First-principles data

1. ilmenite-type LiNbO3 (space group R-3): rSCAN (remark: doubtful: it includes the strain energy of another functional's geometry) E − E(R-3c) 4.20 meV atom⁻¹